First-principles data

When hexagonal Ti4AgSiN2 (#187) is calculated with r²SCAN+SOC, the formation energy is -1.2 eV per atom.
When NbTe2 (R3m) is calculated with r²SCAN+rVV10, the minimum optical phonon frequency ω_min at the Γ point (imaginary modes negative) is 100.0 cm^-1.
When tetragonal CdPt5As (#123) (constrained to the CdPt5P lattice) is calculated with TM, the density of states within about 0.2 eV of the Fermi energy is 0.440 states/eV per atom.
When AuSbAs (P3m1) is calculated with HSE06, the atomic volume is 22 Å3/atom.
We ran r2SCAN on Mg2ZnO3 (Pmmm) and found that its atomic volume is 9 Å3/atom.
When triclinic As4S3O (#1) (ε_biax = +3% in the (001) plane) is calculated with PET-OMAD-S+D3(BJ) (machine-learned potential), the strain-induced change in total energy is 9.249 meV/atom and the direction-averaged in-plane stress σip (positive for tension) is 2.440 GPa.
We ran SevenNet-0 (machine-learned potential) on rhombohedral SrZnO2 (#166) (ε_biax = +1% in the (10-10) plane) and found that its strain-induced change in total energy is 1.388 meV/atom and its direction-averaged in-plane stress σip (positive for tension) is 1.118 GPa.
We ran PBEsol on monoclinic GeSi5 (#10) and found that its calculated direct band gap is 0.520 eV.
When monoclinic HfTiSe4 (#10) is calculated with r²SCAN+D3(BJ) (remark: doubtful: the gap is so narrow that the bands may be crossed or inverted), the calculated direct band gap is 0.210 eV.
When cubic InN (#216) (ε_biax = +1.2% in the (001) plane) is calculated with PBEsol, the calculated VBM–CBM gap is 0.0 eV. Experimentally, unstrained InN (zincblende, F-43m) has a band gap of 0.61 eV (direct).
We ran SevenNet-0 (machine-learned potential) on trigonal ZnHfN2 (#156) and found that its formation energy is -1.0 eV per atom.
We ran r²SCAN+D3(BJ) on BaBi2O6 (P-31m) (remark: doubtful: it includes the strain energy of another functional's geometry) and found that its formation energy is -1.6 eV per atom.